crystal & space group & theory & density of states within about 0.4 eV of the Fermi level [states/eV per atom] & energy of mixing from Ta and Nb in the Im-3m structure [meV/atom] \\
\hline
ordered Ta$_{0.75}$Nb$_{0.25}$ & Fm$\bar{3}$m & GGA-PBE & 1.342 & 0.624 \\